DFT results

Compound	Space group	System	Theory	Remark	Electron effective mass [m_e]
Cd3Zn3SeTe5	P3m1	-	DFT-r2SCAN	-	0.13
NaAg3HfTe4	No. 215	-	DFT-r2SCAN	-	2.51
tetragonal urea (CH4N2O)	-	P = 4 GPa	rVV10	-	0.72
ordered Ga0.2Al0.8As	No. 119	+1% [110] uniaxial strain	vdW-DF	doubtful	0.18
Cu2SO3	No. 14	under biaxial strain of +0.8% in the (010) plane	DFT-PBEsol	-	1.71
C4H3RuO4P	No. 9	-	HSE06+D3	doubtful	4.26
ordered SnS0.5Se1.5	No. 31	-	r2SCAN+rVV10	doubtful	0.32
Cs2SCl2Br4	No. 139	-	DFT-PBEsol	-	0.44
YAgSe2	No. 12	constrained to the YAgS2 lattice	DFT-PBEsol	-	0.72
TlH2N	No. 11	under biaxial strain of +0.5% in the (001) plane	vdW-DF2	-	0.35
CsRb2BiO4	No. 121	-	DFT-r2SCAN	-	0.64
Ba2LaTaO6	No. 148	under biaxial strain of -0.5% in the (11-20) plane	DFT-HSE06	doubtful: the cells may differ in a second way, such as a distortion that only some of them made, so their differences needn't come from the stated change	0.74